compound; space group; case; theory; remark; result
TiTaN2; I41/amd, #141; point defect W_{Ti}, atomically ordered alloy; RPBE on r2SCAN geometries; not checked against measurements; solution energy of W relative to bulk W and bulk Ti 3.77 eV
Ru2Si; Pnma, #62; Ru_Si–Si_i complex, lowest-energy configuration found; PBEsol + dilute-defect thermodynamics; not checked against measurements; "Arrhenius formation energy at 300 °C at exact stoichiometry 3.64 eV; apparent defect formation energy at 300 °C, 0.2 at.% excess Ru 3.29 eV; apparent defect formation energy at 300 °C, 0.2 at.% excess Si 3.98 eV"
gaseous LaF3; -; -; PBE0-D3(BJ); -; "La-F bond length (central atom to ligand) 2.101 angstrom; intrinsic atomic orbital partial charge on the central lanthanum 1.55 e; q(La) of the central atom from Bader analysis 2.28 e"
fully strained In0.5Ga0.5P epilayer on GaAs(001); -; mean line of the regular Ga atoms inside the In0.5Ga0.5P in a stack; PBEsol on HSE06 geometries; "one small model of the interface; the alloy is an ordered stand-in"; standard deviation of per-atom Ga 2p shifts in the initial-state approximation 0.01 eV
gas-phase dissociative ionization e⁻ + SeH(iPr) → SeH + iPr⁺ + 2 e⁻; -; -; B2GP-PLYP-D3(BJ)//ωB97X-D3(BJ); not checked against measurements; thermochemical threshold at 0 K 9.85 eV
hydrogen interstitial (H_i) in a-In-Ga-Zn-O with In:Ga:Zn = 1:2:1; -; 171-atom cell, configuration 1, Fermi energy at the conduction band edge, ½H2 reference; HSE; "a learned potential made the glass; not checked against measurements; includes a lasting rearrangement of the glass"; minimum E_form over sites (q = -1, hydroxyl next to 2 trapped electrons) 0.26 eV
W(110) (clean surface); -; "reaction [C2H6N]* + Hf(MeCp)2Me(OMe) → Me* + [C2H6N]Hf(MeCp)2(OMe) (Hf(MeCp)2Me(OMe) = methoxo(methyl)bis(methylcyclopentadienyl)hafnium) at a full inhibitor layer of bis(dimethylamino)dimethylsilane (bound by SiMe2(NMe2)2 → SiC4H12N* + C2H6N*; 1.3 per nm²), A = 1.48 nm², P = 10 Pa"; transition-state theory on r2SCAN+rVV10; "not checked against measurements; from a constrained structure, not a true saddle; the final products' energy is unknown; with estimated vibrations"; "log10(r_net / s⁻¹) per site at 150 °C, competing reactions neglected -26.9; log10(r_net / s⁻¹) per site at 250 °C, competing reactions neglected -22.8; log10(r_net / s⁻¹) per site at 350 °C, competing reactions neglected -19.9"
wurtzite GaN; P63mc; Si on Ga's site next to a vacancy of Ga, charge 0, spin 1, about C1 symmetry, nucleus: Ga with 4 N at 1.91 to 1.99 Å, 5.15 Å from the atom with the most spin; DD-PBE0 on HSE06 geometries; the ground state is unsure; "nuclear quadrupole coupling constant (NQCC) of gallium-69 -14.9 MHz; local spin population from Voronoi analysis -0.005 electrons"
the gas-phase dissociative ionization e⁻ + CH2OH → CH2 + OH⁺ + 2 e⁻; -; parent molecule: hydroxymethyl radical; PBE0-D3(BJ)//ωB97X-D3(BJ); not checked against measurements; thermochemical threshold at 0 K 17.48 eV
Li and P co-doped wurtzite GaN (8.33% and 8.33% of cation sites, respectively); -; zero stress, one Ga40Li4P4N48 special quasirandom structure (SQS), single-domain; r2SCAN+rVV10; this method missed its lab check; "piezoelectric modulus d31 -1.5 pm/V; piezoelectric modulus d15 -3.1 pm/V"
a-SiO2 surface covered with fluorine at 4.1 atoms/nm²; -; inhibitor layer of aniline (bound by aniline + F* → C6H6N* + HF), inhibitor coverage 0.7 nm⁻² (molecules), 1.45 nm² cell; r2SCAN+rVV10; "one edge is a state of the slab's back; one patch of a glass that a learned potential made; the slab has a lower form; this layer may not form"; "top of the occupied states of the slab on the absolute (vacuum) energy scale -5.73 eV; slab CBM position on the absolute (vacuum) energy scale -2.24 eV"
fluorine-on-oxygen substitutional defect in In2O3 (amorphous); -; O site, d(O–In) = 2.10, 2.18, 2.21, 2.22 Å in the pristine structure; r²SCAN; "a learned potential made the glass; not checked against measurements; one site in one model; in a larger cell the conduction band may take its electrons; includes a lasting rearrangement of the glass"; (−/+) defect level below the bottom of the conduction band -1.10 eV
wurtzite Al0.75Sc0.25N with Zn on 4.17% of the cation sites and Zr on 4.17% of the cation sites; -; stress-free, one quasi-random Al32Sc12Zr2Zn2N48 cell, single domain; HSE; the same calculation in r2SCAN+rVV10 missed its lab check; "piezoelectric modulus d33 18.1 pm/V; piezoelectric modulus d31 -6.6 pm/V; piezoelectric modulus d15 -2.8 pm/V; piezoelectric strain coefficient d33,f of a laterally clamped film, along c 10.44 pm/V"
zincblende BP; F-43m, #216; point defect La_{B}, neutral, La relaxed off-center; r²SCAN; -; "La–P distance for the 3 nearest P atoms among the neighbors of La and of its initial site 2.56 angstrom; La–B distance for the 2 nearest B atoms among the neighbors of La and of its initial site 2.74 angstrom; distance r(La–P) to the 4th nearest P (counting atoms neighbouring La or its site before relaxation) 2.77 angstrom"
gaseous AlEtCl2; -; name: dichloro(ethyl)aluminium; ωB97M-V//ωB97X-D3(BJ); -; "weight of C-centered 2p orbitals in the vertical-ionization hole orbital 55 %; weight of Cl-centered 3p orbitals in the vertical-ionization hole orbital 22 %; weight of H-centered 1s orbitals in the vertical-ionization hole orbital 12 %; weight of Al-centered 3s orbitals in the vertical-ionization hole orbital 4 %; root-mean-square (RMS) radius of the orbital from which the electron is removed in vertical ionization 2.0 angstrom"
amorphous InGaZnO4 with a low mass density of 4.75 g cm⁻³; -; "O atom (bonded to 2 In, 1 Ga and 1 Zn; 3.42 Å from the defect) at an O vacancy (charge +2; the missing O was bonded to 1 In, 1 Ga and 1 Zn; nearest metals Zn at 1.7 Å, In at 2.3 Å, Ga at 2.3 Å, Ga at 3.3 Å and Zn at 3.5 Å)"; r²SCAN; "not checked against measurements; a learned potential made the glass; without the cell's charged background, about 0.2 eV higher per unit of positive charge; with the core hole its sign may differ"; "initial-state oxygen 1s core-electron binding energy minus its mean value in the film without defects 1.01 eV; ΔEB(O 1s, initial state) with respect to the same site in the defect-free cell 0.16 eV"
C interstitial near the SiO2/4H-SiC(1-100) interface; -; 5.7 Å into the amorphous SiO2 from interface 1, bonded to 1 O + 1 Si at charge +2, bonded to 1 O + 2 Si at charge -2, Fermi level at the VBM of 4H-SiC, against graphite; HISS; "one site in one model; includes a wider rearrangement of the stack; the defect moves or rebonds away from this site; not checked against measurements"; defect formation energy in charge state -2 13.16 eV
amorphous HfO2 with 6.7 OH/nm²; -; "reaction O-H* + Ru(EtCp)2 → O-Ru(EtCp)* + EtCpH (Ru(EtCp)2 = bis(ethylcyclopentadienyl)ruthenium) at a full inhibitor layer of trimethoxy(propyl)silane (bound by Si(nPr)(OMe)3 + H* → SiC5H13O2* + CH4O; 2.5 per nm²), less one molecule per cell,, 1.19 nm² surface unit cell"; r2SCAN+rVV10; "not checked against measurements; a surface atom is drawn up, over an unknown barrier; one patch of a glass that a learned potential made"; ΔE_rxn (separated reactants → adsorbed products) 1.64 eV
free-standing 2H-phase WS2 monolayer with one S atom replaced by CH; -; -; r2SCAN+rVV10; "a carrier spreads over the cell; not checked against measurements"; formation energy when neutral (from graphite, H2 gas and α-S) 2.56 eV
zincblende InAs; -; point defect O_{As}, q = +1, n_def = 1 × 10²⁰ cm⁻³, no scattering by free carriers; HSE06 (partly with r2SCAN force constants) + T-matrix and Boltzmann transport; "the same calculation in r2SCAN missed its lab check on dopants that give free carriers; the defect's scattering is probably a little low"; "average defect scattering rate of 0.5 THz phonons from the force-constant difference alone 0.86 ns⁻¹; average defect scattering rate of 1 THz phonons from the force-constant difference alone 96 ns⁻¹; average defect scattering rate of 1.5 THz phonons from the force-constant difference alone 39 ns⁻¹; average defect scattering rate of 2 THz phonons from the force-constant difference alone 71 ns⁻¹"
gaseous Mg(SH)2; -; name: bis(sulfanyl)magnesium; PBE0-D3(BJ)//ωB97X-D3(BJ); not checked against measurements; "VIE 9.19 eV; IE_ad 9.11 eV; vertical EA 0.39 eV; adiabatic EA 1.01 eV; negative-ion vertical detachment energy 1.68 eV"
hcp-Ru STGB (10-11)[1-210] with Mo solute; -; area per solute atom of 0.66 nm²; r²SCAN; not checked against measurements; surface binding energy of the solute relative to a substitutional site in bulk Ru, negative for binding, for the site inherited from the cleaved boundary 0.14 eV
amorphous oxide with a metal composition of In:Ga:Zn = 2:1:1; -; O atom (neighbours Zn at 2.00 Å (which has 5 O), Zn at 2.03 Å (4 O), In at 2.11 Å (5 O), In at 2.19 Å (5 O)), defect-free quenched configuration #4, spectral broadening 1 eV, measured ZnO peak used as the energy calibration standard; LAK with a full core hole on r2SCAN geometries; "not checked against measurements; a learned potential made the glass"; "X-ray absorption cross-section σ at O K-edge peak 1 of 4 0.79 Mb; oxygen K-edge photoabsorption cross section at peak 2 of 4 0.74 Mb; maximum cross-section of the 3rd of 4 peaks in the O K-edge absorption spectrum 0.71 Mb; oxygen K-edge X-ray absorption cross section at peak 4 of 4 0.44 Mb"
Mo(110) with half a monolayer of O adsorbed at three-fold hollows in a (2×1) pattern; -; O atom (bonded to H, and to 3 Mo of the surface) of intact adsorbed OH, surface coverage 0.89 nm⁻²; r2SCAN ΔSCF on r2SCAN+rVV10 geometries; not checked against measurements; "XPS chemical shift of O 1s vs. O bonded to 2 H in H2O(g) (adsorbate-free surface work function added) -2.69 eV; initial-state contribution to ΔCEBE(O 1s) w.r.t. O bonded to 2 H in an isolated H2O molecule, with the work function φ of the adsorbate-free slab added 2.18 eV; relaxation contribution to the O 1s chemical shift relative to O bonded to 2 H in the free H2O molecule, after addition of the adsorbate-free substrate's work function -4.87 eV"